According to PBE0-D3(BJ)/SMD//B3LYP-D4, NH$_3$ attack on a Ge(SiH$_3$)(OH)$_2$-SiH$_3$ cluster representing SiGe with Ge–Si bond rupture in aqueous medium (3 further explicit waters, etchant at 1 mol/L, direct path with no adduct) (remark: this method missed its lab check; the change with temperature is unreliable; ωB97M-V's barriers for Ge and SiGe are far above those from measured etch rates) has a log10 of the pseudo-first-order Eyring rate constant per bond in s⁻¹ at 80 °C and 1 mol/L etchant of -8.9.